Computed values

PET-OMat-S (machine-learned potential) run on Ca3ZnAl3Ge2 in P-62m finished: lowest zone-center optical phonon frequency (negative if imaginary) = 113.1 cm^-1
PBEsol run on Mg2Zn4SeTe5 in P3m1, lattice fixed to that of Cd2Zn4SeTe5 finished: calculated smallest direct gap = 0.740 eV
LDA run on Mg2Cd4S3Se3 in P3m1 finished: ΔHf = -0.83 eV/atom
HSE06+D3(BJ) run on ordered In0.75Ga0.25Se in R3m finished: ΔHf = -0.59 eV/atom
PBEsol run on Rb2SnCl2I4 in C2/m finished: cell volume per atom = 37.5 Å³/atom
r2SCAN run on Hf2VW in Fm-3m (remark: doubtful) finished: nearest-neighbor distance averaged over all atoms = 2.885 Å, cell length a = 6.662 Å, mean distance between the hafnium site and the 8 closest atoms = 2.885 Å
r2SCAN run on B7PSb6 in I-4m2 finished: ΔHf = 0.27 eV/atom
PBEsol run on ordered Mg0.5Zn0.5Se in P-4m2 finished: cell volume per atom = 24.2 Å³/atom
PBEsol run on Hf3ZrCN3 in Pm-3m, biaxially strained by +1.6% in the (110) plane, cell otherwise fixed (remark: without LO-TO splitting) finished: maximum zone-center phonon frequency (no LO-TO splitting) = 557 cm^-1
PBEsol run on SrInP in P3m1 finished: single-crystal elastic constant C13 = 27.29 GPa, single-crystal elastic constant C33 = 57.92 GPa, single-crystal elastic constant C44 = 29.01 GPa, νH = 0.245, polycrystalline longitudinal sound velocity = 4.049 km s⁻¹, polycrystalline shear wave velocity = 2.352 km s⁻¹
TASK run on CsRbNa2Se2 in P4mm finished: calculated band gap = 4.63 eV
WC run on Na2In4I3Cl3 in C2 (remark: doubtful: it includes the strain energy of another functional's geometry) finished: energy relative to the composition-weighted average of NaIn2I3 and NaIn2Cl3 in their Immm forms = -11.99 meV per atom